Q: What does r²SCAN give for the O-doped (10-13)[1-210] symmetric tilt GB in hcp Ru (1 solute atom per 0.67 nm²) (remark: not checked against measurements; the host has moments that may be an artifact)?
A: The surface segregation energy from an interstitial site in bulk Ru, solute at its most stable site on either fracture surface (negative if bound) is -4.33 eV.